Calculated properties

amorphous InGaZnO4, O atom (bonded to 1 In and 2 Ga at 1.86 to 2.16 Å), sample 6, generated by quenching, no defect introduced; LAK on r2SCAN geometries (remark: such values missed their lab check; a learned potential made the glass); C_Q (e²qQ/h) of ¹⁷O: 5.43 MHz